Computed values

Calculations on BaCuSn3 in I4mm with PET-OMat-S (machine-learned potential) (remark: without LO-TO splitting) yield a highest-frequency Γ mode without LO–TO splitting of 162 cm-1.
Calculations on orthorhombic InAl2Sb3 in Imm2 with DFT (LDA) yield a volume of 30.0 Å^3/atom.
Calculations on rhombohedral Sr2FeCuO6 in R-3 with PBEsol+DMFT yield a largest local d moment surviving at long times in the paramagnet of 3.077 Bohr magnetons and a max. instantaneous d moment of 3.315 Bohr magnetons.
Calculations on Sr2SeH2 in I4/mmm with hybrid DFT (HSE06) yield an enthalpy of formation of -1.22 eV atom⁻¹.
With SOGGA, we obtain for InAl2NAs2 in Imm2 (-1.5% biaxial strain in the (100) plane) a volume of 19.1 Å^3/atom.
Calculations on tetragonal MgCuZn2 in I-4m2 with DFT (LDA) yield an electronic density of states near the Fermi level (within about 0.2 eV) of 0.236 states/eV per atom and a mean Fermi velocity ⟨v_F⟩ of 11.44 10⁵ m/s.
Calculations on cubic Ta3Ru in Fm-3m with DFT-PBEsol yield an electron-phonon coupling constant λ of 0.253 and an electron mean free path λ (300 K) of 12.97 nm.
Calculations on monoclinic SrYScTe4 in P2/m with hybrid DFT (HSE06) yield a calculated electronic band gap of 1.25 eV.